* Al1 Ga6 In1 N8 (space group P3m1), neutral nitrogen vacancy defect (site 3 of 8), cell size N_atoms = 48: PBEsol (remark: doubtful) total spin magnetic moment of the cell 0.424 μB, highest spin moment of any atom 0.021 μB
* ZrCuGa (space group Imm2), neutral Zr vacancy (site 2 of 2), 24-atom cell: PBEsol electronic DOS in a window of about ±0.4 eV centered on the Fermi energy 0.661 states/eV per atom